Calculated properties

Q: What does RPBE//rev-vdW-DF2 give for PH₃ on the Si-terminated (111) surface of CoSi₂ (remark: the same calculation in rev-vdW-DF2 missed its lab check on binding energies)?
A: The harmonic free energy of adsorption at 10 Pa (200 °C) is 0.53 eV, the harmonic free energy of adsorption at 10 Pa (300 °C) is 0.77 eV and the harmonic free energy of adsorption at 10 Pa (400 °C) is 1.01 eV.

Q: What does DFT-r2SCAN give for the point defect S_N in TiN (remark: not checked against measurements)?
A: The relaxation volume is 11.2 Å³, the slope of the formation energy with tensile biaxial strain in the (001) plane is -323 meV/% and the slope of the formation energy with tensile strain under uniaxial stress along [100] is -132 meV/%.

Task: estimate the DLPNO-CCSD(T)/CBS//B3LYP-D4 plus ωB97M-V/SMD solvation with no outer waters result for the reaction [Zn(H₂O)₆]²⁺ + C₃H₅NO₂S²⁻ ⇌ [Zn(C₃H₅NO₂S)(H₂O)₂] + 4 H₂O in aqueous solution (ligand, in any protonation state: L-cysteinate) (remark: the same calculation in ωB97M-V/SMD missed its lab check; the method's mean absolute error on like measurements is 9.5 log units).
Answer: log10 of the binding constant at 25 °C 29.4

Task: estimate the RPBE result for a Co monomer on Os(0001) (remark: the same calculation in r2SCAN+rVV10 missed its lab check on barriers).
Answer: hopping diffusion barrier in the easiest direction 0.301 eV

Task: estimate the HSE06 ΔSCF on r²SCAN geometries result for an O atom (neighbours Zn at 1.86 Å (which has 3 O), Ga at 1.87 Å (4 O), Ga at 1.91 Å (4 O); 2.46 Å from the defect) at an O vacancy (charge 0; the missing O was bonded to 2 Ga and 2 Zn; nearest metals Ga at 1.4 Å, Zn at 1.6 Å, Zn at 2.3 Å, Ga at 2.4 Å and Zn at 3.5 Å) in amorphous form of InGaZnO₄ (remark: not checked against measurements; a learned potential made the glass).
Answer: core-level O 1s binding-energy shift (relative to its element's mean in the defect-free film) 0.99 eV

Q: What does r²SCAN-D4//rev-vdW-DF2 give for solid In(iPr-amd)3 (molecular crystal, space group R3, 1 formula unit per primitive cell, an ordered model of a disordered crystal) (remark: the same calculation in rev-vdW-DF2 missed its lab check on differences between like compounds; melting and decomposition are ignored; this method overstates metal-organics' vapor pressures, on average over tenfold)?
A: The log10 of the vapor pressure in Pa (25 °C) is -2.0, the log10 of the vapor pressure in Pa (125 °C) is 3.1, the log10 of the vapor pressure in Pa (175 °C) is 4.8, the log10 of the vapor pressure in Pa (225 °C) is 6.1 and the sublimation temperature at a vapor pressure of 1 Torr is 373 K.

Q: What does transition-state theory on r²SCAN+rVV10 give for CF3C2H4SH adsorbed on pristine Cu(111) (0.88 nm² cell)?
A: The Arrhenius activation energy of molecular desorption (250 °C) is 0.88 eV, the log10 of the prefactor of molecular desorption in s⁻¹ (250 °C) is 17.5, the log10 of the rate constant of molecular desorption in s⁻¹ (150 °C) is 7.0, the log10 of the rate constant of molecular desorption in s⁻¹ (250 °C) is 9.0, the log10 of the rate constant of molecular desorption in s⁻¹ (350 °C) is 10.4 and the log10 of the rate constant of molecular desorption in s⁻¹ (450 °C) is 11.3.

Q: What does HSE06 on r²SCAN+rVV10 geometries give for 8L MoSe₂ (AbA BcB CaC AbA BcB CaC AbA BcB stacking) (sites lettered from the bottom, anions in capitals) (remark: not checked against measurements)?
A: The calculated band gap is 1.33 eV.

Q: What does B2GP-PLYP-D3(BJ)//ωB97X-D3(BJ) give for the dissociative attachment process e + RuO₂H₂ → O + Ru(O)H₂⁻ in the gas phase (remark: not checked against measurements)?
A: The thermochemical threshold energy at 0 K is 4.25 eV.

Q: What does r²SCAN+rVV10 give for an N atom (in C4H12N2Si; bonded to 2 C and Si) of reacted SiH2(NMe2)2 (split into C4H12N2Si (on O and Ru) and 2 × H (on Ru)) on Ru(0001), with a quarter layer of O in hcp hollows (2×2) (coverage 0.99 per nm²) (remark: other products may be lower)?
A: The shortest bond length N-C is 1.45 Å, the longest bond length N-C is 1.46 Å, the bond length N-Si is 1.71 Å and the height above the adsorbate-free surface's top heavy atom is 2.4 Å.

Q: What does one-shot HSE06 on r²SCAN+rVV10 orbitals and geometries give for a free-standing (101) film of 6 cation layers cut from rutile (P42/mnm) TiO2 (2×1 cell, with 2 × (O replaced by NH) on each face per 50 Å² cell) (remark: not checked against measurements; sensitive to the arrangement of H)?
A: The change in ionisation energy from the bare film (from the bulk band edge, mean of both faces) is -0.30 eV.

Task: estimate the r²SCAN + transition-state theory result for H at an interstitial site in amorphous In-Ga oxide (In:Ga = 3:1 at. ratio) (180-atom sample no. 3) (remark: a learned potential made the glass; the activation energy is too high, to judge by measurements).
Answer: log10 of the defect's diffusivity in cm²/s (charge +1, at 100 °C) -16.4, log10 of the defect's diffusivity in cm²/s (charge +1, at 200 °C) -13.3, log10 of the defect's diffusivity in cm²/s (charge +1, at 300 °C) -11.2 and log10 of the defect's diffusivity in cm²/s (charge +1, at 400 °C) -9.8

Q: What does r²SCAN+rVV10 give for the reaction Si-N + H2 → Si-H + H-N of one molecule with one Si-N bond in a-SiOCN containing 11 at.% H (Si₄₀O₄₀N₁₈C₁₀H₁₄ cell) (at one 1.74 Å bond picked for a low transition state, with the attacked Si bonded to 1 O, 1 N and 2 C, and the leaving N to 1 H and 2 Si at angles of 113° and 121° to the bond) (remark: barely checked against measurements; the glass is a bond-switching model; probably about 0.2 eV too low, to judge by coupled cluster on molecules; the highest of 2 saddles)?
A: The transition-state energy (relative to the free gas and the empty glass) is 1.77 eV and the activation barrier (from the molecule's lowest state beside the bond) is 1.89 eV.

Task: estimate the r²SCAN + T-matrix and Boltzmann transport result for the point defect B_Al in AlSb (neutral) (remark: this method missed its lab check).
Answer: lattice thermal conductivity at 300 K (1e17 defects/cm³) 62.7 W/(m K), lattice thermal conductivity at 300 K (1e18 defects/cm³) 61.8 W/(m K), lattice thermal conductivity at 300 K (1e19 defects/cm³) 54.9 W/(m K), lattice thermal conductivity at 300 K (1e20 defects/cm³) 35.1 W/(m K) and lattice thermal conductivity at 300 K (1e21 defects/cm³) 16.2 W/(m K)

Q: What does DFT-r2SCAN give for the point defect S_N in beta-Si₃N₄ (2c (on the threefold axis) N site, charge +1)?
A: The distance from S to Si (the 3 nearest Si) is 2.09 Å and the stretching force constant between S and Si (the 3 nearest Si) is 12.2 eV/Å².

Q: What does DFT-PBEsol give for the band of the N-H stretch of hydrogen-bonded NH2 bonded to Al (3 modes per cell) on AlN(0001) with NH₃ on one quarter of the topmost Al atoms and NH₂ on all the others (1.0 nm² cell) (remark: not checked against measurements; the slab has an unscreened polarization field; rough, from few k-points)?
A: The infrared intensity (per cell, summed over both in-plane directions) is 1300 km/mol.

Q: What does HISS give for the point defect Rh_Si in Si (net spin 1 μB at charge 0 and 0 μB at charge -1) (remark: from an extrapolated curve; such barriers missed their lab check, and real ones can be far lower)?
A: The classical capture barrier from the configuration-coordinate curves (electron capture at charge 0) is 0.03 eV.

Q: What does r²SCAN+rVV10//rev-vdW-DF2 give for the reaction Al(C2H5)Cl2* → AlCl2* + C2H5* on Al/Sc-terminated Al3Sc(111) (remark: the same calculation in rev-vdW-DF2 missed its lab check)?
A: The activation barrier from the adsorbed reactant is 0.77 eV and the energy of the transition state relative to the gas-phase reactant is -1.09 eV.

Task: estimate the PBE0-D3(BJ) result for the gas-phase reaction SiF3(NH2) → SiF3 + NH2.
Answer: Si-N distance to the leaving ligand in the reactant 1.672 Å, total Wiberg-Mayer bond order to the leaving ligand 0.91, relaxed force constant of the bond that breaks 495 N/m, Bader charge on the leaving ligand in the reactant -0.75 e and electronic dissociation energy to unrelaxed fragments 501 kJ/mol

Q: What does transition-state theory with Eckart tunneling on r²SCAN-D4//ωB97X-D3(BJ) give for the gas-phase protolysis Pt(CH3)2(cod) + HI → Pt(CH3)(cod)I + CH4 (cod: 1,5-cyclooctadiene) (remark: the same calculation in ωB97M-V missed its lab check on rates)?
A: The log10 of the rate constant in cm³ molecule⁻¹ s⁻¹ (100 °C, high-pressure limit) is -15.2, the log10 of the rate constant in cm³ molecule⁻¹ s⁻¹ (200 °C, high-pressure limit) is -15.0, the log10 of the rate constant in cm³ molecule⁻¹ s⁻¹ (300 °C, high-pressure limit) is -14.8 and the log10 of the rate constant in cm³ molecule⁻¹ s⁻¹ (400 °C, high-pressure limit) is -14.7.

Q: What does DD-RSH-CAM give for the point defect Wᵢ in In₃AlAs₄ (P4̄3m) (an ordered alloy) (remark: a lower state may be missing; spin-orbit coupling matters here, and is left out; less sure for a partly filled d or f shell; this method missed its lab check)?
A: The transition level above valence band (+3/+2) is 0.50 eV, the transition level below conduction band (+3/+2) is 0.65 eV, the transition level above valence band (+2/+1) is 0.82 eV, the transition level below conduction band (+2/+1) is 0.33 eV, the transition level above valence band (+1/0) is 1.11 eV and the transition level below conduction band (+1/0) is 0.04 eV.

Q: What does PBEsol on r²SCAN+rVV10 geometries give for Y in place of Al at the 180° domain wall on (10-10) in wurtzite AlN (the zigzag inversion boundary IDB*, at +4% biaxial strain across the polar axis, charge 0, one defect per 94 Å² of wall) (remark: not checked against measurements)?
A: The binding energy to the wall (positive if they attract) is 0.197 eV and the size of its energy difference between the two domains is 0.000 eV.

Q: What does r²SCAN+rVV10 give for the reaction [C4H12NSi]* + Mo(MeCp)(CO)2(NO) → [C4H12NSi]Mo(MeCp)(CO)(NO)* + CO (Mo(MeCp)(CO)2(NO) = dicarbonyl(methylcyclopentadienyl)(nitrosyl)molybdenum) at a full inhibitor layer of bis(dimethylamino)dimethylsilane (bound by SiMe2(NMe2)2 + H* → SiC4H12N* + C2H7N; 1.8 per nm²), less one molecule per cell, on OH-terminated amorphous Al₂O₃ (7.2 OH nm⁻²) (1.11 nm² cell) (remark: not checked against measurements; an unconfirmed saddle; one patch of a glass that a learned potential made; the slab has a lower form)?
A: The transition-state energy (relative to the separated reactants) is 1.07 eV and the activation barrier (from the adsorbed state) is 2.14 eV.

Task: estimate the B2GP-PLYP-D3(BJ)//ωB97X-D3(BJ) result for the dissociative attachment process e + LaBr₂(NH₂) → Br + LaBr(NH₂)⁻ in the gas phase (remark: not checked against measurements).
Answer: thermochemical threshold energy at 0 K 3.76 eV

Task: estimate the ωB97M-V//ωB97X-D3(BJ) result for the gas-phase dissociation BCl2(OiPr)⁻ → BCl(OiPr)⁻ (as loosely held pieces) + Cl (remark: not checked against measurements; the ion is at best metastable; a dipole-bound anion wouldn't show in this basis).
Answer: dissociation energy at 0 K 3.53 eV

Q: What does B3LYP-D4/C-PCM with no outer waters give for [Fe(OH)₂(H₂O)₄]⁺(aq) (distorted octahedral, sextet)?
A: The O-H bond length of the most positive H is 0.972 Å, the zero-point energy is 323.4 kJ/mol and the coordination number of Fe is 6.

Q: What does DFT-r2SCAN give for the point defect V_Ti in Ti₅Si₃ (P6₃/mcm) (remark: not checked against measurements; uses lower magnetic states in which it wasn't relaxed)?
A: The migration volume (along c) is 0.9 Å³, the Vineyard attempt frequency (along c) is 32 THz and the magnitude of the saddle's imaginary frequency (along c) is 4.9 THz.

Task: estimate the unimolecular rate theory on ωB97M(2)//PBE0-D3(BJ) result for gaseous TiF4 (10 Pa in 100 Pa of N2) (remark: the same calculation in ωB97M-V missed its lab check on main-group rates).
Answer: log10 of an upper bound on the total one-step unimolecular decomposition rate in s⁻¹ (100 °C) -59.6, log10 of an upper bound on the total one-step unimolecular decomposition rate in s⁻¹ (200 °C) -43.5, log10 of an upper bound on the total one-step unimolecular decomposition rate in s⁻¹ (300 °C) -33.2 and log10 of an upper bound on the total one-step unimolecular decomposition rate in s⁻¹ (400 °C) -26.0

Q: What does r²SCAN ΔSCF give for an O atom (bonded to 3 Al at 1.75 to 1.88 Å; 3.6 Å into the amorphous Al2O3 from the electrode's outer plane) in a stack of amorphous Al2O3 between TiN(001) electrodes with 5.2 more O per nm² (remark: atoms' shifts narrowly missed their lab check; one small model of the interface; the stack has a lower, rebuilt form; the shift's zero is unsure by a few tenths of an eV)?
A: The core-level O 1s binding-energy shift (relative to the mean line 3 to 5.5 Å from the metal in the amorphous Al2O3) is -0.75 eV.

Q: What does LAK on r²SCAN geometries give for a Zn atom (neighbours O at 1.90, 1.96 and 2.02 Å; nearest metal Zn at 2.79 Å; 1.71 Å from the defect) with the most spin in its sphere at an O vacancy (charge +1; the missing O was bonded to 4 Zn; nearest metals Zn at 1.7 Å, Zn at 2.1 Å, Zn at 2.1 Å, Zn at 2.6 Å and Zn at 3.2 Å) in a-Ga-Zn-O (cation ratio Ga:Zn = 1:2) (remark: not checked against measurements; a learned potential made the glass; the isotropic part lacks core polarization; this form is never the stable one in HSE06)?
A: The isotropic ⁶⁷Zn hyperfine coupling is 318 MHz, the principal ⁶⁷Zn hyperfine value (smallest in size) is 305 MHz, the principal ⁶⁷Zn hyperfine value (middle in size) is 308 MHz and the principal ⁶⁷Zn hyperfine value (largest in size) is 339 MHz.

Task: estimate the a collision-limit estimate on PBE0-D3(BJ) result for the gas-phase reaction GeMe3(GeH3) → GeMe3 + GeH3 (remark: not checked against measurements).
Answer: log10 of an upper bound on the high-pressure rate constant in s⁻¹ (200 °C) -13.6, log10 of an upper bound on the high-pressure rate constant in s⁻¹ (300 °C) -8.0 and log10 of an upper bound on the high-pressure rate constant in s⁻¹ (400 °C) -4.1

Task: estimate the harmonic transition-state theory on RPBE//rev-vdW-DF2 result for the reaction MoF₆* + SiCl₃* → MoF₅* + SiCl₃F* on the Si-terminated Mo₃Si(110) surface (remark: the saddle is only one stage's, and another may be higher; DFT didn't follow the whole path).
Answer: log10 of the forward rate constant in s⁻¹ (200 °C, per site at unit coverages) -7.9, log10 of the forward rate constant in s⁻¹ (300 °C, per site at unit coverages) -4.6, log10 of the forward rate constant in s⁻¹ (400 °C, per site at unit coverages) -2.4 and log10 of the backward rate constant in s⁻¹ (300 °C, per site at unit coverages) -4.4